orthorhombic silicon carbodiimide nitride (space group Aea2, No. 41), silicon-site iridium by r²SCAN => distance from the Ir atom to its nearest neighbour, N (charge -1) 2.00 Å, displacement of the Ir atom from the lattice site (charge -1) 0.48 Å, distance from the Ir atom to its nearest neighbour, N (charge -2) 1.97 Å, displacement of the Ir atom from the lattice site (charge -2) 0.79 Å, distance from the Ir atom to its nearest neighbour, N (charge -3) 1.93 Å, displacement of the Ir atom from the lattice site (charge -3) 0.89 Å